Computed values

## laurionite-type lead hydroxyiodide, S_O center, assuming phase equilibrium with the bulk decomposition products
r2SCAN with HSE06 band edges results
charge-state -2 formation energy (EF at the VB maximum): 7.71 eV

## LaCo2Ge2 (I4/mmm), (101) surface, ending in Ge over Co
r2SCAN results
surface formation energy: 1.48 J/m2

## LiTiO(PO4) (Pnma), (001) surface, ending in half a plane of O over Ti, O, P, O, Li2O2, O, P, O, Ti and 4 O, from the bulk band edges
r2SCAN results
electron affinity (EA): 3.22 eV

## BaZn2O3 (Immm, #71), Li_Zn center, growth conditions most conducive to defect formation
r2SCAN with HSE06 band edges results
remark: further charges may be stable
charge-state +1 formation energy (EF at the VB maximum): 1.40 eV
charge-state -1 formation energy (EF at the VB maximum): 1.31 eV

## orthorhombic nickel germanide (Pnma, #62), dilute Ag solute
r2SCAN results
remark: it replaces Ge
ΔH_soln (at solute saturation): 1.09 eV
ΔV: 2.9 Å³ per solute atom

## monoclinic HfO2 (P21/c), S on O's site next to a vacancy of Hf
HSE06 results
remark: S_O–v_Hf can rearrange into a lower defect; v_Hf(-4) may not be converged
Eb for n-type limit, EF = Ec (positive if bound): 1.83 eV

## HgBeTe2 (I-42d, #122), vanadium at the mercury position
r2SCAN+rVV10 with HSE06 band edges results
remark: further charges may be stable
(+/0) donor level above the valence band: 0.56 eV
(+/0) donor level below the conduction band: 1.35 eV
(0/-) acceptor level above the valence band: 1.78 eV
(0/-) acceptor level below the conduction band: 0.13 eV

## BaZrO3 (I4/mcm), K on Ba's site, in the growth that favours it most
r2SCAN with HSE06 band edges results
charge-state +1 formation energy (EF at the VB maximum): 1.16 eV
charge-state -1 formation energy (EF at the VB maximum): 1.65 eV